Compound	Space group	System	Functional	Remark	Result
C40 WAl₂	-	-	revTPSS	-	density of electronic states g(E) within roughly 0.2 eV on either side of the Fermi level 0.730 states/eV per atom
NiPt	R3̄m	-	EAM (force field)	-	cell volume per atom 12.7 Å^3/atom
Tb₂MnVO₆	P2₁/c	-	PBE+U	-	enthalpy of formation -3.17 eV atom⁻¹
TiGe	R3̄m	-	DFT-LDA	-	density of electronic states g(E) within roughly 0.2 eV on either side of the Fermi level 0.857 states/eV per atom
Ba2ZrPbO6	P4/mmm	-	DFT (PBEsol)	-	cell volume per atom 15.1 Å^3/atom
V2CoNiSi8	R3m	+2% biaxial strain in the (0001) plane	DFT (PBE)	-	out-of-plane strain normal to (0001) -1.061 %
Fe₂Co₃Ni₃	P4̄m2	-	DFT-LDA	-	net magnetization 1.42 μB/atom
ordered Ge₀.₅Si₀.₅O₂	F4̄3m	-	DFT-LDA	-	electron effective mass 0.53 m_0
hcp elemental tin	-	at 4.5 GPa	r2SCAN meta-GGA	doubtful	mean magnitude of the group velocity on the Fermi surface 13.90 10⁵ m/s
Ge₂Sn₂S₃Te	Pmmm	-	PET-OMat-S (machine-learned potential)	-	cell volume per atom 24.5 Å^3/atom
AuCu₂Ti	F4̄3m	-	DFT (PBE)	-	a-axis lattice constant 6.166 Å; ρ_calc 10.54 g/cc; ⟨d_NN⟩ 2.670 Å
LaPdCu₄	R3m	at 3 GPa	DFT (PBEsol)	-	relative change in volume ΔV/V_0 -2.468 %